{"compound": "V2RuGa", "space_group": "Immm", "method": "DFT (r2SCAN)", "3d-projected local density of states at the Fermi level per eV per vanadium atom": 1.18, "4d-projected local density of states at the Fermi level per eV per ruthenium atom": 0.79, "4s-projected local density of states at the Fermi level per eV per gallium atom": 0.020, "4p-projected local density of states at the Fermi level per eV per gallium atom": 0.14}
{"compound": "RbCu2SbBr6", "space_group": "R-3", "method": "r2SCAN+rVV10", "n-type DOS effective mass [m_0]": 0.97, "effective density of states in the conduction band at 300 K [cm^-3]": 2.4e+19, "energy offset of the second conduction band from the first [eV]": 0.39, "hole effective mass [m_0]": 18, "hole DOS mass m_dh [m_0]": 19, "valence-band effective DOS at 300 K [cm^-3]": 2.1e+21}
{"compound": "Ba5Pt2In", "space_group": "I4/mcm", "method": "DFT (r2SCAN)", "plasma energy ħω_p [eV]": 1.86, "√⟨v_F²⟩ [×10⁵ m/s]": 2.59, "product of electrical resistivity ρ and carrier mean free path λ [×10⁻¹⁶ Ω m²]": 40.5, "minimum plasma frequency [eV]": 1.48, "maximum plasma frequency [eV]": 2.02, "electrical resistivity times electron mean free path (ρ·λ) for transport along the best axis [×10⁻¹⁶ Ω m²]": 34.3}
{"compound": "Ga5Ge", "space_group": "Cmmm", "method": "DFT (r2SCAN)", "shortest Ga–Ga bond length [Å]": 2.78, "Ga–Ge nearest-neighbor distance [Å]": 2.80}
{"compound": "ScHf2Ga2", "space_group": "P4/mbm", "method": "DFT (r2SCAN)", "3d-projected local density of states at the Fermi level per eV per scandium atom": 1.17, "5d-projected local density of states at the Fermi level per eV per hafnium atom": 0.90, "4s-projected local density of states at the Fermi level per eV per gallium atom": 0.007, "4p-projected local density of states at the Fermi level per eV per gallium atom": 0.14}
{"compound": "VRh", "space_group": "Cmmm", "method": "DFT (r2SCAN)", "shortest V–V bond length [Å]": 2.49, "V–Rh nearest-neighbor distance [Å]": 2.53}
{"compound": "RbPbPO4", "space_group": "P21/m", "method": "DFT (r2SCAN)", "principal EFG component V_zz at the P site [×10²¹ V/m²]": -1.38, "asymmetry parameter of the electric field gradient at P": 1}
{"compound": "Eu2RhIrSn4", "space_group": "Amm2", "method": "DFT (r2SCAN)", "density of states at the Fermi level [per eV per atom]": 0.57}
{"compound": "BaPb2GeCl8", "space_group": "P2/m", "method": "r2SCAN shifted to the HSE06 gap+SOC", "long-wavelength index of refraction": 2.07, "high-frequency dielectric constant ε_∞": 4.29, "real refractive index (589 nm)": 2.15, "static electronic birefringence": 0.047, "Δn(589 nm)": 0.051, "Abbe number (ν_d)": 18}
{"compound": "InHfIrO6", "space_group": "P42nm", "method": "DFT (r2SCAN)", "Néel temperature [K]": 52, "magnetic ordering temperature in the mean-field approximation [K]": 82, "Curie–Weiss temperature [K]": -98, "magnon band width [meV]": 24, "maximum magnon velocity v_max [km s⁻¹]": 10, "lowest spin-wave speed c_min [km s⁻¹]": 5.5}
{"compound": "Ca2FeAgN", "space_group": "P4/mmm", "method": "DFT (r2SCAN)", "worst-axis ρ_0λ [×10⁻¹⁶ Ω m²]": 20.1}
{"compound": "Y3Zn2Ga9", "space_group": "Immm", "method": "DFT (r2SCAN)", "bulk elastic modulus [GPa]": 82}
{"compound": "SrAgScSe2S", "space_group": "Cmcm", "method": "DFT (r2SCAN)", "Ag–S nearest-neighbor distance [Å]": 2.49, "Ag–Se nearest-neighbor distance [Å]": 2.56, "Sc–S nearest-neighbor distance [Å]": 2.76, "Sr–S nearest-neighbor distance [Å]": 3.00}
{"compound": "YbGeBr4", "space_group": "P2/m", "method": "r2SCAN+rVV10 shifted to the HSE06 gap", "long-wavelength index of refraction": 2.15, "high-frequency dielectric constant ε_∞": 4.61, "real refractive index (589 nm)": 2.55, "static electronic birefringence": 0.193, "Δn(589 nm)": 0.651, "threshold energy for direct absorption of 1 per micrometer [eV]": 2.03}
{"compound": "MgZrPd2Ga2", "space_group": "P-3m1", "method": "DFT (r2SCAN)", "C11 [GPa]": 211, "C12 [GPa]": 115, "C13 [GPa]": 59.8, "C33 [GPa]": 138, "C44 [GPa]": 31.8, "C14 [GPa]": -9.3}
{"compound": "PKU-5 (Al4B6O15)", "method": "r2SCAN+SOC", "hole-band spin splitting [meV]": 1, "energy separation of the spin-split conduction bands [meV]": 0.00}